Task: estimate the HSE06 with spin–orbit coupling result for electron carriers in ordered In$_{0.5}$Al$_{0.5}$O in R$\bar{3}$m, rhombohedral.
Answer: Seebeck coefficient at 900 K (doping 1e+18 per cm³) 78 μV/K, Seebeck coefficient at 900 K (doping 1e+19 per cm³) -98 μV/K, Seebeck coefficient at 900 K (doping 1e+20 per cm³) -242 μV/K and Seebeck coefficient at 900 K (doping 1e+21 per cm³) -108 μV/K